DFT results

crystal; symmetry; case; method; volume per atom [Å3/atom]
TiCu2Pt2; I4/mmm; -; MACE-MPA-0 (machine-learned potential); 14.3
B4P3Sb; P3m1; -0.5% uniaxial deformation along [1-100]; PBEsol+D3(BJ); 12.7
CsRbAuSb; P2_1/m; -; r2SCAN; 40.3
Ga5AlN6; C222; -; PET-OMat-S (machine-learned potential); 11.6